[PBEsol] MgCu2SnSe4 (P-42m), I substituting for Se, 12.5% I: density of states within about 0.4 eV of the Fermi level = 0.196 states/eV per atom
[mBEEF] TaNbCoSi₂ (tantalum niobium cobalt silicide) (Imm2, no. 44): density of states within about 0.4 eV of the Fermi level = 0.556 states/eV per atom, energy of mixing from Nb2CoSi2 and Ta2CoSi2 in the Immm structure = -1.108 meV/atom
[r2SCAN+rVV10] Cr₂B (chromium boride) (I4/mcm, no. 140), Fe_Cr center, 1-in-16 replacement: density of states within about 0.4 eV of the Fermi level = 0.746 states/eV per atom
[r2SCAN] W3S7O2 (Cmmm): density of states within about 0.4 eV of the Fermi level = 0.517 states/eV per atom
[AM05] Ti₄As₃ (titanium arsenide) (I4̄3d, no. 220), vanadium on the Ti site, 1-in-16 replacement: density of states within about 0.4 eV of the Fermi level = 0.826 states/eV per atom
[PBEsol] MAX-phase Nb₂GaC, Pb_Ga center, 1-in-8 replacement: density of states within about 0.4 eV of the Fermi level = 0.419 states/eV per atom
[SCAN+rVV10] Zr₂SnTiTe₈ (zirconium tin titanium telluride) (C2/m, no. 12): density of states within about 0.4 eV of the Fermi level = 0.388 states/eV per atom
[OFR2] Pt₁₂AuSb₃ (platinum gold antimonide) (P4/mmm, no. 123), Va_Pt⁰ center (site 1 of 5), simulation box of 32 atoms: density of states within about 0.4 eV of the Fermi level = 0.497 states/eV per atom
[HSE06] MgPdNiO4 (Imma), Pt substituting for Pd, 1 in 4: density of states within about 0.4 eV of the Fermi level = 0.001 states/eV per atom, net spin moment of the cell = 8 μB, largest spin moment on one atom = 1.732 μB
[r2SCAN+SOC] Co₅Ag₃ intermetallic (P3m1, no. 156): density of states within about 0.4 eV of the Fermi level = 0.727 states/eV per atom, largest spin moment on one atom = 2.035 μB, largest orbital moment on one atom, in size = 0.105 μB
[PBEsol] HfAu₅Zn₄ intermetallic (P4/mmm, no. 123), Hg_Zn center (site 1 of 2), 1-in-16 replacement: density of states within about 0.4 eV of the Fermi level = 0.385 states/eV per atom
[GFN1-xTB (tight binding)] TaNbW₂S₈ (tantalum niobium tungsten sulfide) (P6̄m2, no. 187), Sb_S center (site 2 of 4), 1-in-24 replacement: density of states within about 0.4 eV of the Fermi level = 0.579 states/eV per atom
[vdW-DF-cx] YCu₄Ga₆ intermetallic (P6̄m2, no. 187), Si_Ga center (12-fold site), Si doping level: 8.33%: density of states within about 0.4 eV of the Fermi level = 0.306 states/eV per atom
[r2SCAN] Ca2Au2PSb (P3m1), neutral Ca vacancy (site 1 of 2), 24-atom cell (remark: doubtful): density of states within about 0.4 eV of the Fermi level = 0.248 states/eV per atom
[r2SCAN] Ti₂AlN (titanium aluminum nitride) (R3m, no. 160), Va_Ti⁰ center (site 2 of 2), simulation box of 28 atoms: density of states within about 0.4 eV of the Fermi level = 0.438 states/eV per atom
[MVS] CaLaCo₄ intermetallic (F4̄3m, no. 216), La_Ca⁰ center, simulation box of 24 atoms: density of states within about 0.4 eV of the Fermi level = 1.124 states/eV per atom, spin polarisation near the Fermi level = -62.89 %, net spin moment of the cell = 18.96 μB, largest spin moment on one atom = 1.693 μB
[r2SCAN+D3(BJ)] SnPt3Se8 (P-3m1), P substituting for Se (site 1 of 4), 1 in 32: density of states within about 0.4 eV of the Fermi level = 0.140 states/eV per atom
[r2SCAN] La₃RuTe₂ (lanthanum ruthenium telluride) (I4/mmm, no. 139), K_La center (6-fold site), 1-in-15 replacement: density of states within about 0.4 eV of the Fermi level = 0.391 states/eV per atom
[HSE06] LuCuAs₂ (lutetium copper arsenide) (P4/nmm, no. 129), Au_Cu center, 1-in-8 replacement: density of states within about 0.4 eV of the Fermi level = 0.161 states/eV per atom
[LDA] Pb₈Se₃S₃ (C2/m, no. 12): density of states within about 0.4 eV of the Fermi level = 0.356 states/eV per atom
[vdW-DF3-opt1] Hf₃PTe₃ (P2₁/m, no. 11): density of states within about 0.4 eV of the Fermi level = 0.385 states/eV per atom
[r2SCAN] ScPt₂Zn intermetallic (I4/mmm, no. 139), Pt_Zn⁰ center, simulation box of 32 atoms: density of states within about 0.4 eV of the Fermi level = 0.281 states/eV per atom
[r2SCAN] SrCa5Ag6 (P2/m), neutral Sr-on-Ca antisite (site 2 of 3), 24-atom cell: density of states within about 0.4 eV of the Fermi level = 0.661 states/eV per atom
[HSE06] ZrGaSe (zirconium gallium selenide) (P4/nmm, no. 129), Ga_Zr⁰ center, simulation box of 24 atoms: density of states within about 0.4 eV of the Fermi level = 0.343 states/eV per atom
[r2SCAN+D3(BJ)-ATM] AuCu₃Al₂ intermetallic (C2/c, no. 15), Hg_Au center, 1-in-8 replacement: density of states within about 0.4 eV of the Fermi level = 0.217 states/eV per atom
[PBEsol] Si5C (P2/m), neutral C vacancy, 48-atom cell: density of states within about 0.4 eV of the Fermi level = 0.187 states/eV per atom
[HISS] MgV₂Ga₄ intermetallic (I4/mmm, no. 139): density of states within about 0.4 eV of the Fermi level = 0.360 states/eV per atom
[PBEsol] RuCu₃Al₆ intermetallic (P3m1, no. 156), Pb_Al center (site 1 of 6), 1-in-18 replacement: density of states within about 0.4 eV of the Fermi level = 0.228 states/eV per atom
[PBEsol] Fr₃Bi intermetallic (Fm3̄m, no. 225), Sn_Bi center, 1-in-8 replacement: density of states within about 0.4 eV of the Fermi level = 0.578 states/eV per atom
[r2SCAN+SOC] Sr₂CuO₂ClBr (I4mm, no. 107), La_Sr center (site 1 of 2), 1-in-10 replacement: density of states within about 0.4 eV of the Fermi level = 0.104 states/eV per atom
[PBEsol] MgPd₆Zn₅ intermetallic (Cmmm, no. 65): density of states within about 0.4 eV of the Fermi level = 0.242 states/eV per atom
[HSE06+D3(BJ)] NbW₂S₃Se₃ (P3m1, no. 156), Sb_Nb center, 1-in-4 replacement: density of states within about 0.4 eV of the Fermi level = 0.099 states/eV per atom